Calculated properties

SevenNet-0 (machine-learned potential) run on Ni₄PtMn₅ in P4/mmm finished: bulk modulus = 160 GPa
PBEsol run on Co₂NBr in P4̄m2 finished: bulk modulus = 99 GPa
PBE run on RuNaBa₂O₆ in Fm3̄m finished: bulk modulus = 82 GPa
PET-OMat-S (machine-learned potential) run on ordered Mo₀.₂W₀.₈Ge₀.₆Si₁.₄ in Cm finished: bulk modulus = 197 GPa
EDIP (force field) run on Si in Ia3̄ finished: bulk modulus = 122 GPa [expt.: bulk modulus = 117 GPa (Si-III (bc8), pressure derivative fixed at 5, compression)]
PET-MAD-S 1.6 (machine-learned potential) run on BeLiSb in P6₃/mmc finished: bulk modulus = 41 GPa
PET-OMat-S (machine-learned potential) run on Al8C3Sn3 in C2/m finished: bulk modulus = 70 GPa
PBEsol run on L12 Al₃Lu, with the lattice vectors of LuGa₃ finished: bulk modulus = 88 GPa